Calculated properties

DFT-PBEsol gives the band of the O-H stretch of weakly hydrogen-bonded OH bonded to Si (the higher in wavenumber of 2 such; 2 modes per cell) at the reacting site before the step O-H* + Mo(NtBu)2(NMe2)2 → O-Mo(NtBu)2(NMe2)* + HNMe2 on α-cristobalite SiO2(101) slab bearing 4.9 single silanols (≡Si-OH) per square nanometer of surface (1.6 nm² cell) (remark: not checked against measurements; rough, from few k-points) an absolute IR intensity A per cell (E ∥ surface, both directions summed) of 790 km/mol.
RPBE on rescaled r²SCAN geometries gives an added boron atom in amorphous Ti35Si22N43 (in one cell, at the most stable site, with nearby atoms N 1.46, Ti 2.08, Ti 2.37, Ti 2.47 Å away, without zero-point energy) (remark: not checked against measurements; a most stable site has a host atom moved to another place, and a lower one may have been missed; a learned potential made the glass) a solution energy at the most stable site per atom, relative to α-rhombohedral B of -0.09 eV.